Q: What does r²SCAN+rVV10 give for the reaction BH3(g) → BH2* + H* (dissociative adsorption; BH2 goes to the Sn atom and H to the Si atom) at the two atoms of one dimer (bare Si and bare Sn) on clean Si(001)-(2×1) (2.36 nm² cell)?
A: The R(B-Sn) in the transition-state geometry, new bond is 2.26 Å, the R(H-Si) in the transition-state geometry, new bond is 1.52 Å, the TS bond length of the B–H bond that is cleaved is 1.93 Å and the ν_i(TS), lower bound is 457 cm-1.

Task: estimate the r²SCAN+rVV10 result for the reaction BH3(g) → BH2* + H* (dissociative adsorption; BH2 goes to the Sn atom and H to the Ge atom) at the two atoms of one dimer (bare Ge and bare Sn) on otherwise H-covered Ge(001)-2×1 (2.56 nm² cell).
Answer: R(B-Sn) in the transition-state geometry, new bond 2.26 Å, R(H-Ge) in the transition-state geometry, new bond 1.58 Å, TS bond length of the B–H bond that is cleaved 1.87 Å and ν_i(TS), lower bound 484 cm-1